- orthorhombic LuNiGe in Pnma, (101) facet, nonmagnetic calculation: r²SCAN work function φ 3.27 eV
- hexagonal Na2Th3Ge3 in P63/mcm, (10-10) facet: r2SCAN+rVV10 work function φ 3.93 eV
- Y5Pd3 in P63/mcm, (11-22) surface: r²SCAN work function φ 3.11 eV
- Ir3Sn7 in Im-3m, (321) surface: LDA work function φ 4.64 eV
- monoclinic La2TbAu2As4 in C2/m, (001) facet: LDA work function φ 5.48 eV
- orthorhombic MgTiPt2 in Pmmn, (001) facet: r²SCAN work function φ 4.20 eV
- monoclinic ScZrCu2As3 in P21/m, (001) facet: r²SCAN work function φ 4.67 eV
- tetragonal VRe2 in I4/mmm, (213) facet: r²SCAN work function φ 4.42 eV
- orthorhombic YAu3 in Cmcm, (132) facet: r²SCAN work function φ 3.84 eV
- orthorhombic ScNiCu2 in Pmmn, (001) facet, nonmagnetic calculation: r²SCAN work function φ 4.65 eV
- L21 AgAuZn2, (110) facet: r²SCAN work function φ 4.72 eV
- hexagonal Ti2Co3Si in P63/mmc, (11-22) facet: r²SCAN work function φ 4.32 eV